Computed values

According to vdW-DF-C09, the (11-20) MnFeNi surface [#156] (6.1 Å thick) (remark: doubtful: it includes the strain energy of another functional's geometry) has a surface energy of 3.74 J m⁻².
According to DFT-PBE, the (100) orthorhombic nickel monosilicide surface [#62] (5.2 Å thick) has a surface energy of 2.08 J m⁻².
According to DFT-PBEsol, the (11-20) KMgAs surface [#186] (8.9 Å thick) has a surface energy of 0.33 J m⁻².
According to DFT-PBE, the (110) surface of HfSnS4 [I41/a] (8.8 Å film) has a surface energy of 0.18 J m⁻².